Computed values

We ran rev-vdW-DF2 on an ordered monolayer of the carboxylic acid C7H5F9O2 (R-COOH → RCOO* + ½ H2, R = 1H,1H,2H,2H-perfluorohexyl) on clean RuAl(110) (2.28 × 10¹⁴ molecules/cm², 2 per cell) (remark: this kind of calculation missed its lab check; r2SCAN+rVV10's magnetism here may be an artefact) and found that its SAM thickness (uncoated surface's top atom to molecules' top atom, H atoms excluded) is 8.0 Å.
We ran optB88-vdW//rev-vdW-DF2 on the reaction Rh(acac)3(g) + 69/4 O2(g) → Rh(s) + 15 CO2(g) + 21/2 H2O(g) (acac: acetylacetonate) (remark: this method missed its lab check, putting depositions too far uphill) and found that its ΔE_rxn (electronic) is -70.33 eV, its ΔrG at 200 °C, pi = 1 bar for every gas is -74.78 eV, its ΔrG at 300 °C, pi = 1 bar for every gas is -75.74 eV and its ΔrG at 400 °C, pi = 1 bar for every gas is -76.71 eV.
We ran ωB97M-V/C-PCM//B3LYP-D4 on Si–N bond scission by aqueous HF/H3PO4 in the SiN_x model cluster Si(NH2)2(OH)-N(SiH3)2 (reactants plus 3 explicit H2O, preformed etchant complex conc. 1 M, associative mechanism) (remark: this method missed its lab check; probably overstates the barrier, as another protonated group would leave first; ωB97M-V's Si-N barriers are far below those from measured etch rates) and found that its effective activation Gibbs energy at 25 °C (maximum rise above the lowest preceding minimum, reactants included) is 58.4 kJ mol⁻¹ and its log₁₀(k_TST/s⁻¹) per bond (25 °C, [preassociated etchant] = 1 M) is 2.6.
We ran DFT (r2SCAN) on diffusion of cobalt in bulk copper (remark: this method missed its lab check) and found that its activation enthalpy of diffusion, including any defect formation enthalpy is 1.98 eV.
When interstitial Pd in stibnite Sb2S3 in Pnma is calculated with G0W0@r²SCAN + r²SCAN+rVV10 relaxation energies (remark: a lower state may be missing; less sure for a partly filled d or f shell; not converged with the cell's size; not checked against measurements), the (4+/2+) transition level above the valence band is 0.32 eV and the (2+/0) transition level above the valence band is 0.68 eV.
We ran r²SCAN+rVV10 on the reaction Si-C + CH3OH → Si-OCH3 + H-C of one molecule with one Si-C bond in amorphous SiOCN network in which 11% of the atoms are hydrogen (simulation cell Si40O40N18C10H14) (at the top of the barrier for cleaving one typical 1.84 Å bond between the attacked Si center with 1 O and 3 C ligands and a leaving C connected to 2 H and 2 Si at 105, 109 and 114 degrees to that bond) (remark: the glass is a bond-switching model) and found that its imag. freq. (rest of host fixed) is 1121 1/cm, its leaving-group distance d(Si–C_lg) at the attacked Si is 2.27 Å, its Si–O_mol distance at the attacked Si is 1.86 Å, its O–H distance (O from the molecule, H the transferred atom) is 1.22 Å and its d(C_leaving–H_transferred) is 1.35 Å.
We ran rev-vdW-DF2 with HSE06 band edges on Cl on As's site in Al2SbAs in P-4m2 (an ordered alloy, with the pure elements as reservoirs) (remark: not checked against measurements) and found that its defect formation energy at mid-gap is 0.55 eV and its lowest-formation-energy charge state at midgap is 0.00 e.
We ran DFT (r2SCAN) on the recoil ejection of Si from the surface of OH-terminated Si(111) (Si launched straight out along the surface normal, 4×Si-Si bonds, 2.92 Å under the highest atom, A = 1.15 nm², T = 0 K) (remark: this method missed its lab check on differences between elements' cohesive energies) and found that its unrelaxed binding energy of Si (cost of removal as a neutral atom, all atoms fixed) is 9.00 eV.
When substitutional Si on the Al site adjacent to substitutional Mg on the Al site in α-aluminum oxide (charge -1, spin 1/2, about C1 symmetry, nucleus: O with 1 Si at 1.73 Å and 3 Al at 1.89 to 2.09 Å, 1.73 Å from the atom with the most spin) is calculated with PBEsol on HSE06 geometries (remark: this charge is never the stable one; the sign means little, as η is near 1), the eQV_zz/h at the ¹⁷O nucleus is -2.71 MHz.
When Be-substituted rocksalt MgO (6 Be_Mg per 16-f.u. cell) (zero-stress geometry in P1, lowest-energy atomic arrangement found, axes chosen so that apc ≤ bpc ≤ cpc) is calculated with DFT-LDA (remark: the same calculation in r2SCAN+rVV10 missed its lab check; the rock-salt cell is probably only metastable; the rock-salt cell is far from its ideal form), the soft TO mode frequency for E ∥ a is 609 1/cm, the wavenumber of the soft transverse optical phonon polarised along c is 118 1/cm, the soft-mode fraction of the ionic dielectric constant along a is 0.10 and the fraction of the c-axis ionic permittivity due to the soft mode is 0.51.
We ran r²SCAN+rVV10 on vacancy-compensated Tb-doped Hf0.5Zr0.5O2 (monoclinic, P21/c) with 6.25% Tb on cation sites and 1.56% vacancies on O sites (unstressed, disorder represented by a single Hf15Zr15Tb2O63 quasirandom cell) (remark: not checked against measurements) and found that its average ion-clamped dielectric constant ε∞ is 4.65.
We ran r²SCAN ΔSCF on a Ti atom (bonded to 4 O at 1.75 to 2.09 Å and 2 N at 2.13 to 2.27 Å; bonded to the added O; 1.2 Å outside the electrode's outer plane) at interstitial O (2.5 Å into the monoclinic ZrO2(010) from the electrode's outer plane) in a stack of monoclinic ZrO2(010) sandwiched between TiN(001) electrodes with an excess of 5.5 O atoms/nm² (remark: atoms' shifts narrowly missed their lab check; one small model of the interface; includes a wider rearrangement of the stack; atoms move off their sites) and found that its Ti 2p CLS vs. the same atom with the defect absent is 0.40 eV.
When substitutional Rh on the Mg site in tetragonal ordered Mg0.5Zn0.5Se in #115 (ordered alloy, chemical potentials referenced to the elemental phases) is calculated with r²SCAN+rVV10 with HSE06 band edges (remark: not checked against measurements), the defect formation energy at mid-gap is 3.77 eV and the lowest-formation-energy charge state at midgap is 0.00 e.
When an In atom (bonded to 5 O; 3.62 Å from the defect) at an O vacancy with one H 2.9 Å away (charge -1; as H on metal; the missing O was bonded to 1 In, 1 Ga and 2 Zn; the metals nearest to the vacant site are Ga at 1.7 Å, In at 1.9 Å, Zn at 2.2 Å, Zn at 2.3 Å and In at 3.6 Å) in amorphous In-Ga-Zn-O (In:Ga:Zn = 3:2:1) is calculated with DFT (r2SCAN) (remark: such values missed their lab check, which had only other elements; a learned potential made the glass; it may ionize in a larger cell; metals trap two of the electrons, and in HSE06 such forms are almost never as stable as charge +1), the C_Q (e²qQ/h) of ¹¹⁵In is -197 MHz and the asymmetry parameter η of the electric field gradient tensor is 0.85.
We ran G0W0@ωB97X-D3(BJ)//ωB97X-D3(BJ) on gaseous Sn(NEtMe)4 (name: tetrakis(ethylmethylamido)tin) and found that its EB of occupied level 1 (numbered from the HOMO, degenerate levels grouped) is 7.7 eV.
We ran r²SCAN on HSE06 geometries on Na on Mg's site next to a vacancy of O in MgO in Fm-3m (charge 0, spin 1/2, about C4v symmetry, nucleus: O with 5 Mg at 2.02 to 2.11 Å and 1 Na at 2.21 Å, 4.8 Å from the atom with the most spin, mean of 4 alike) and found that its eQV_zz/h at the ¹⁷O nucleus is 1.15 MHz and its local spin population from Voronoi analysis is 0.012 electrons.
When brittle cleavage along a (10-10) sheet of Mo solutes occupying Ta lattice sites in hexagonal tantalum nitride (TaN) in #187 (WC-type structure, 2.95 Mo per nm² or 1 per 4 primitive cells of the plane, neutral cell, cut between atomic planes 1.70 Å apart, with N outermost on one side and Ta on the other, with Mo on the relaxed surface after cleaving) is calculated with DFT (r2SCAN) (remark: r2SCAN probably overstates the clean faces' magnetism; the clean faces are a reconstruction, which may need heat to form), the E_vac − EF (of the face with Mo, on the side cut with Ta outermost) is 3.98 eV.
We ran PBE0-D3(BJ)/SMD//B3LYP-D4 on Ge(OH)3-SiH3 + NH4⁺/F⁻ (aqueous Ge–Si cleavage, SiGe cluster model) (reactants plus 3 explicit H2O, preformed etchant complex conc. 1 M, associative mechanism) (remark: this method missed its lab check; the change with temperature is unreliable; ωB97M-V's barriers for Ge and SiGe are far above those from measured etch rates) and found that its log₁₀(k_TST/s⁻¹) per bond (80 °C, [preassociated etchant] = 1 M) is -10.3.
When gaseous GeCl3(NSi2H6) (name: trichloro(disilylamino)germane) is calculated with CCSD(T)//ωB97X-D3(BJ) (remark: not checked against measurements), the VIE is 10.25 eV, the AIE is 9.57 eV, the VEA is 0.13 eV, the adiabatic EA is 1.55 eV and the vertical detachment energy of the anion is 3.48 eV.
We ran HISS on interstitial fluorine in amorphous indium gallium oxide (In:Ga = 1:5) (site-averaged) (remark: a learned potential made the glass; not checked against measurements; a lower hop is often missed; one hop doesn't show how mobile it is) and found that its lowest Em for one F hop, q = -1 is 0.93 eV.
When Cl(i) migration in cubic tungsten (W) in #223 (at the highest-energy saddle point for 3D diffusion, Cl coordinated by 5 W) is calculated with DFT (r2SCAN), the q_Bader(Cl) is -1.01 e and the Cl Bader volume is 12.7 Å3.
We ran optB88-vdW//rev-vdW-DF2 on Si3H8 on CH3O-covered, Si-terminated NbSi2(10-12) (CH3O coverage 7.8 nm⁻²) (in-plane cell area 1.53 nm²) (remark: the same calculation in rev-vdW-DF2 missed its lab check on clean surfaces; the surface itself rearranges; an adsorbed state may be short-lived; it may split as it lands; it binds differently on the clean surface) and found that its change in adsorption energy relative to the clean surface (positive = weaker binding) is 0.60 eV.
When an O atom (neighbours Ga at 1.82 Å (which has 4 O), Ga at 1.95 Å (4 O), Zn at 1.99 Å (4 O)) in amorphous ternary oxide containing gallium and zinc in a mole ratio of 5 to 1 (pristine structure from quench run 6, 1 eV line broadening, absolute energy scale set by the measured peak of ZnO) is calculated with r²SCAN with a full core hole (remark: such values missed their lab check; a learned potential made the glass), the X-ray absorption onset E_onset at the O K edge (0.25 Mb criterion) is 532.30 eV, the centre of gravity of the oxygen K-edge X-ray absorption spectrum over 528–548 eV is 538.77 eV, the oxygen K-edge absorption peak energy (1st of 5 peaks) is 533.6 eV, the energy of the 2nd of 5 peaks in the O K-edge XANES is 536.8 eV, the photon energy at the 3rd of 5 O K-edge absorption maxima is 539.5 eV and the photon energy of the 4th of 5 absorption maxima at the oxygen K edge is 541.3 eV.
We ran RPBE//rev-vdW-DF2 on the reaction Al(iPr-amd)(C2H5)2* → Al(C2H5)2* + iPr-amd* on Al/Cu-terminated θ-CuAl2(101) (iPr-amd: N,N'-diisopropylacetamidinate) and found that its Ea,app (from the gas-phase reactant) is 1.20 eV.